DFT results

| Compound | Symmetry | System | Theory | Remark | Result |
|---|---|---|---|---|---|
| AlRu | Pm$\bar{3}$m | molybdenum diffusion via vacancies, replacing aluminum, paired with a vacancy on the Al sublattice, rich limits from elemental solids or vacancy formation energy falling to zero, secondary compounds ignored | PBEsol on r²SCAN geometries | the same calculation in r2SCAN missed its lab check; the vacancy wasn't relaxed in its final electronic state; diffusion in real samples may be far faster | activation energy of diffusion with equilibrium vacancies, Ru-rich 6.58 eV; activation energy of diffusion with equilibrium vacancies, Al-rich 7.83 eV |
| TaC | Fm$\bar{3}$m | titanium diffusion via vacancies, replacing tantalum, paired with a vacancy on the Ta sublattice, rich limits from elemental solids or vacancy formation energy falling to zero, secondary compounds ignored | RPBE on r²SCAN geometries | the same calculation in r2SCAN missed its lab check; diffusion in real samples may be far faster | activation energy of diffusion with equilibrium vacancies, Ta-rich 7.79 eV; activation energy of diffusion with equilibrium vacancies, C-rich 7.37 eV |